{"formula": "SiHCl3(ads) → SiHCl2(ads) + Cl(ads) on Me-amd-precovered (1.9 nm⁻²) Ni/Si-terminated NiSi(111)", "case": "1.54 nm² cell, Me-amd: N,N'-dimethylacetamidinate", "xc": "harmonic transition-state theory on RPBE//rev-vdW-DF2", "remark": "the layer rearranges into a higher form than its reference, and a lower one may exist; the search may have missed a lower arrangement of the layer; the path may rise further; only an estimate, as no saddle converged", "300 °C reverse rate constant per site at unit coverages, log10(k/s⁻¹)": -13.8, "log10 of the reactive sticking coefficient at 300 °C, neglecting site blocking by the layer": -15.3}
{"formula": "Al(CH3)2* + PtF6* → Al(CH3)2F* + PtF5* on Pt(111)", "xc": "harmonic transition-state theory on optB88-vdW//rev-vdW-DF2", "remark": "the same calculation in rev-vdW-DF2 missed its lab check on barriers; a bond is so stretched that an adsorbate may be little more than its pieces; only an estimate, as no saddle converged; a reactant or product has no intact minimum", "300 °C reverse rate constant per site at unit coverages, log10(k/s⁻¹)": -0.9}
{"formula": "dissociation of adsorbed H2 into 2 adsorbed H on Ru(10-15) precovered with 1.8 2,4-dimethylpentadienyl per nm²", "case": "1.69 nm² cell, dmpd: 2,4-dimethylpentadienyl", "xc": "harmonic transition-state theory on rev-vdW-DF2", "remark": "this method missed its lab check on clean surfaces' barriers", "300 °C reverse rate constant per site at unit coverages, log10(k/s⁻¹)": 6.9}
{"formula": "Si3H8_ads + F_ads → SiH3SiH2SiH2_ads + HF_ads on the Si-terminated tetragonal MoSi2(112) surface pre-covered by 14.5 fluorine atoms per square nanometre", "case": "surface cell area 1.24 nm²", "xc": "harmonic transition-state theory on rev-vdW-DF2", "remark": "this method missed its lab check on clean surfaces' barriers; the surface itself rearranges; an adsorbed state may be short-lived; the layer rearranges into a higher form than its reference, and a lower one may exist; the layer has a lower arrangement that the search missed; the barrier may be far too high, as the path may not begin at the reactant's lowest pose; may include a further rebuilding of the surface", "300 °C reverse rate constant per site at unit coverages, log10(k/s⁻¹)": -5.5}